Calculated properties

According to r2SCAN, a Bi-for-As substitution (site 1 of 2) in Y8SiAs4S3 [R-3m, #166] (1/8 substitution) has a density of states within about 0.4 eV of the Fermi level of 0.232 states/eV per atom.
At the r2SCAN level, Pt2Ag [I41/amd] (remark: doubtful) shows a density of states within about 0.4 eV of the Fermi level of 0.337 states/eV per atom.
At the r2SCAN level, neutral Au on the Pd site in In3AuPd4 [P4/mmm, #123] (supercell of 32 atoms) shows a density of states within about 0.4 eV of the Fermi level of 0.339 states/eV per atom.
According to OFR2, a Hf-for-Nb substitution (site 1 of 2) in niobium diselenide [P63/mmc, #194] (1/12 substitution) has a density of states within about 0.4 eV of the Fermi level of 0.612 states/eV per atom.
At the PBEsol level, a Cd-for-Mg substitution in BiMgBa2O6 [Fm-3m, #225] (1/4 substitution) shows a density of states within about 0.4 eV of the Fermi level of 0.749 states/eV per atom.
At the HSE03 level, hafnium disilicide [C2/c, #15] shows a density of states within about 0.4 eV of the Fermi level of 0.228 states/eV per atom.
According to HSE06, a neutral Al vacancy (4-fold site) in SrMgAl3 [I-4m2] (45-atom cell) has a density of states within about 0.4 eV of the Fermi level of 0.286 states/eV per atom.
According to WC, ordered Hf0.5Zr0.5Ge [R-3m, #166] has a density of states within about 0.4 eV of the Fermi level of 0.276 states/eV per atom.
At the r2SCAN level, Nb substituting for Ta in Ti6TaSiC4 [P-6m2] (1 in 4) shows a density of states within about 0.4 eV of the Fermi level of 0.440 states/eV per atom.
At the BEEF-vdW level, neutral interstitial N in Hf2ScBa3O9 [P-3m1, #164] (supercell of 30 atoms) (remark: doubtful: the average over energy may be far from the value at the Fermi level itself, and can even change the other way) shows a density of states within about 0.4 eV of the Fermi level of 0.091 states/eV per atom.
At the r2SCAN level, Cu6PdAg9 [C2/m, #12] (distant pair) (remark: doubtful) shows a density of states within about 0.4 eV of the Fermi level of 0.254 states/eV per atom.
At the HSE06 level, a neutral vacant W site (site 2 of 2) in CrW2TaN4 [P1, #1] (supercell of 32 atoms) shows a density of states within about 0.4 eV of the Fermi level of 0.123 states/eV per atom, a spin polarisation near the Fermi level of 7.90 %, a net spin moment of the cell of 0.266 μB and a largest spin moment on one atom of 2.779 μB.
According to HSE03, a Sb-for-Ge substitution (9-fold site) in Ni4Pd3Ge4 [Imm2, #44] (1/12 substitution) has a density of states within about 0.4 eV of the Fermi level of 0.315 states/eV per atom.
At the PBEsol level, a vanadium-for-Ti substitution in Ti2CAs [R-3m, #166] (1/14 substitution) shows a density of states within about 0.4 eV of the Fermi level of 0.650 states/eV per atom.
At the r2SCAN level, a neutral native In interstitial in In3Co2 [P-3m1, #164] (supercell of 30 atoms) shows a density of states within about 0.4 eV of the Fermi level of 0.643 states/eV per atom, a spin polarisation near the Fermi level of -54.39 % and a largest spin moment on one atom of 1.164 μB.
According to r2SCAN, MnRuSr4O8 [Cmmm, #65] (remark: not the ground state; doubtful) has a density of states within about 0.4 eV of the Fermi level of 0.195 states/eV per atom and a spin polarisation near the Fermi level of -43.55 %.